Simulation summary

shorted capacitor of polar (Pca21) Hf0.5Zr0.5O2 (001) on Ti-ended TiN(111) and under Al(111), 8 cation planes thick, ordered alloy, rock-salt TiN and fcc Al strained to fit the film, abrupt single-domain model, polarization counted from cubic fluorite / RPBE on r²SCAN+rVV10 geometries (remark: not checked against measurements; the top electrode is strained by up to 6.9%; an electrode reconstructed) / difference between the polarities in the two interfaces' mean electron barrier (polarized up minus down) 0.52 eV / energy difference between the polarities (polarized up minus down) -0.34 J/m²
orthorhombic (Pca2_1) HfO2(001) ferroelectric capacitor with W(110) electrodes at zero bias, 8 cation planes thick, bcc W strained to fit the film, abrupt single-domain model, polarization counted from cubic fluorite, with 1 O added for each outermost cation at its top interface / r²SCAN+rVV10 (remark: not checked against measurements) / difference between the polarities in the two interfaces' mean electron barrier (polarized up minus down) -0.46 eV / energy difference between the polarities (polarized up minus down) 0.04 J/m² / voltage on the top electrode that makes both polarities equally stable (to first order) -0.04 V